Simulation summary

Q: What does HSE06+D3 give for C7H4F2Se (space group P2_1/m, monoclinic)?
A: The theoretical band gap Eg is 2.14 eV.